Calculated properties

r2SCAN+rVV10 gives a film of Ni3Se2(10-11) on Ir(100) an ideal work of separation of 3.01 J m-2, a minimum atom–atom distance between film and substrate of 2.42 Å and a work function of the film minus that of the substrate of -1.10 eV.

r2SCAN with HSE06 band edges predicts that Ti2Pd on c-BN(001) (remark: this method failed its lab check) has a Schottky barrier height for electrons of 3.52 eV and a Schottky barrier height for holes of 2.26 eV.

r²SCAN gives Y/a-HfSiO4 (remark: a learned potential made the glass; this method failed a lab check: effective work function on HfO₂) an effective work function of 3.676 eV.

HSE06 with spin–orbit coupling predicts that the interface of Ge with ZnTe0.3125Se0.6875, strained to Ge (110) has an Ev(first layer) - Ev(second layer) of 0.992 eV, a calculated band gap Eg of the first layer of 0.716 eV and a calculated band gap Eg of the second layer of 1.943 eV.

r2SCAN+rVV10 predicts that a film of Ta3S2(010) on BaH2(100) (remark: this method failed a lab check: work of separation) has an ideal work of separation of 0.88 J m-2.

r2SCAN+rVV10 predicts that a film of MoSe2(0001) on BaF2(111) has an ideal work of separation of 0.27 J m-2, a minimum atom–atom distance between film and substrate of 3.07 Å and an interface dipole potential step ΔV of 0.10 eV.

r2SCAN+rVV10 predicts that a film of TlF(100) on Cs2PbCl6(100) has an ideal work of separation of 0.17 J m-2, a minimum atom–atom distance between film and substrate of 3.36 Å and an interface dipole potential step ΔV of 0.18 eV.

r2SCAN with HSE06 band edges gives a CrP2 contact to 4H-SiC(000-1) (remark: this method failed its lab check) a Schottky barrier height for electrons of 1.36 eV and a Schottky barrier height for holes of 1.78 eV.

r²SCAN gives a LaIr5 contact to AlN(000-1) an interface energy E_int of 1.24 J m-2.

r2SCAN+rVV10 with HSE06 band edges predicts that ErMg(100)/LaCuO2(01-12) (remark: this method failed a lab check: a barrier's change between two metals on one substrate; 4f levels left out) has a Schottky barrier height for electrons of 0.51 eV and a Schottky barrier height for holes of 3.30 eV.

r2SCAN+rVV10 gives a film of NbAu2(10-10) on GeSe(100) (remark: this method failed a lab check: work of separation) an ideal work of separation of 2.63 J m-2.

r2SCAN+rVV10 with HSE06 band edges gives Ni3Se2(10-11)/LiZnP(110) (remark: this method failed a lab check: a barrier's change between two metals on one substrate) a Schottky barrier height for electrons of 0.90 eV and a Schottky barrier height for holes of 0.95 eV.

r2SCAN+rVV10 with HSE06 band edges predicts that a Si3Ge(112) [diamond structure (110)]/NbRuSb(110) junction has an Ev(film) - Ev(substrate) of 0.55 eV and an Ec(film) - Ec(substrate) of 0.38 eV.

r2SCAN+rVV10 with HSE06 band edges predicts that P4/mmm SrNb4O6(001) on Fm-3m CaS(100) (remark: this method failed a lab check: a barrier's change between two metals on one substrate) has a Schottky barrier height for electrons of 0.93 eV and a Schottky barrier height for holes of 2.46 eV.

HSE06 with spin–orbit coupling predicts that the interface of Zn0.6875Hg0.3125Se with Mg0.5625Cd0.4375S, strained to InP (001) has an Ec(second layer) - Ec(first layer) of 0.782 eV, an Ev(first layer) - Ev(second layer) of 1.143 eV, a calculated band gap Eg of the first layer of 1.212 eV and a calculated band gap Eg of the second layer of 3.137 eV.

r2SCAN with hybrid band edges gives amorphous Si0.6P0.4O2.2 on GaN (remark: a learned potential made the glass) a VBO (hole barrier) of 2.465 eV.

r²SCAN predicts that crystalline Zr3W/a-ZrO2 (remark: a learned potential made the glass) has a vacuum work function of the separated metal slab of 3.844 eV and a rigid work of separation of 4.066 J m-2.

r²SCAN gives crystalline OsRu/a-HfO2, with 4.5 O/nm² at the interface (remark: a learned potential made the glass) a vacuum work function of the separated metal slab of 5.872 eV and a rigid work of separation of 1.814 J m-2.

r2SCAN+rVV10 with HSE06 band edges predicts that a La2O2S(0001)/Y2Ge2O7(100) junction has an Ev(film) - Ev(substrate) of 2.36 eV and an Ec(film) - Ec(substrate) of 0.61 eV.

r2SCAN with HSE06 band edges predicts that a HfSi2 contact to InAs(001) (remark: this method failed a lab check: a barrier's change between two contacts on one III–V crystal; this method failed a lab check: a barrier's change between two nitrides or other such compounds on Si or Ge) has a Schottky barrier height for electrons of -0.39 eV and a Schottky barrier height for holes of 0.64 eV.

r2SCAN+rVV10 with HSE06 band edges gives Pnma YF3(101) on P-3m1 ThCu2P2(0001) an Ev(film) - Ev(substrate) of -6.24 eV and an Ec(film) - Ec(substrate) of 3.72 eV.

r2SCAN+rVV10 predicts that a film of Hf5Al3N(10-10) on ZnAl2S4(110) (remark: this method failed a lab check: work of separation) has an ideal work of separation of 1.66 J m-2.

r2SCAN+rVV10 gives a film of PdGe(101) on SiO2(001) [P41212] (remark: this method failed a lab check: work of separation) an ideal work of separation of 1.44 J m-2.

r2SCAN+rVV10 gives a film of Pd3Te2(010) on BaSnO3(110) a minimum atom–atom distance between film and substrate of 2.13 Å and an interface dipole potential step ΔV of -0.20 eV.